InGaZnO4 in the amorphous phase, O atom (bonded to 2 In, 1 Ga and 1 Zn; 2.70 Å from the defect) at an O vacancy holding two H (charge 0; as two H on metals; the missing O was bonded to 1 In, 1 Ga and 1 Zn; nearest metals Ga at 1.8 Å, Zn at 2.2 Å, In at 2.3 Å, Zn at 2.8 Å and Ga at 3.6 Å) by LAK on r²SCAN geometries (remark: such values missed their lab check; a learned potential made the glass; includes a lasting rearrangement of the glass) -> ¹⁷O NMR quadrupolar coupling parameter C_Q -3.14 MHz